Calculated properties

LaPtSb (I41md, no. 109) by r2SCAN → heat of formation -1.30 eV per atom
ScCuIn (F-43m, no. 216) by PBEsol → lowest optical-branch frequency at the BZ center (negative for an imaginary mode) 163.5 cm-1, electron mean free path (EMFP) at 300 K 3.243 nm
MgInAlTe4 (I-4), +2% uniaxial strain along [100], other dimensions held by PBEsol → E_strain 1.524 meV atom⁻¹, uniaxial tensile stress (negative in compression) 0.730 GPa
In2CS (P-4m2, no. 115) by SCAN → calculated band gap 0.67 eV
Ba2SiS4 (P21/m), on the lattice of Sr2SiS4 by DSH → calculated lowest direct bandgap 4.660 eV
Cs5F4Cl (C2/m, no. 12) by HSE06 (remark: without LO-TO splitting) → top zone-centre optical mode 189 cm-1
ordered GaAlTe1.5Se1.5 (Cm, no. 8) by r2SCAN+rVV10 → heat of formation -0.61 eV per atom
Cu2ZnSnS2Se2 (C2, no. 5) by PBEsol (remark: without LO-TO splitting) → top zone-centre optical mode 320 cm-1
palmierite-type Ba3Nb2O8, (10-10)-plane biaxial strain: -2% by r2SCAN → calculated band gap 5.27 eV
Rb2InBiI6 (R3) by r2SCAN (remark: doubtful) → average electronic part of the relative permittivity 5.734, n∞ (orientational average) 2.394
BaPbBiTaO6 (Cm) by evGW0@PBEsol → calculated lowest direct bandgap 2.995 eV
Ti3Mo3SnGe (R3) by r2SCAN+SOC → atomic volume 16.1 Å³ per atom
Cu2HfP2 (P-3m1, no. 164) by r2SCAN → elastic stiffness c33 241.6 GPa, elastic stiffness c44 61.99 GPa, Hill-averaged Poisson ratio 0.282, longitudinal wave speed cL in a polycrystal 5.436 km/s, transverse elastic wave velocity in the polycrystal 2.993 km/s, Debye temperature derived from elastic moduli 401.3 K
D019 YMg3 (P63/mmc, no. 194) by PBEsol → basal-plane resistivity due to electron-phonon scattering at 300 K 34.95 micro-ohm cm, phonon-limited electrical resistivity ρc at 300 K 37.65 micro-ohm cm, electron-phonon coupling constant λ 0.367, electron mean free path (EMFP) at 300 K 4.927 nm
CsIF (I4/mmm, no. 139) by r2SCAN → hole conductivity effective mass (directional harmonic mean) 1.524 mₑ
Ir2RhZn (Pmm2, no. 25) by WC → N(E) within ~0.2 eV of EF 0.886 states/eV per atom, avg. Fermi velocity vF 3.371 10⁵ m/s